First-principles data

| Compound | Space group | Case | Functional | Work function [eV] | lab value |
|---|---|---|---|---|---|
| (101) copper monoxide surface | P4_2/mmc, no. 131 | 5.0 Å thin film | PBEsol | 5.66 | CuO (C2/c): work function = 5.34 eV (photoemission) |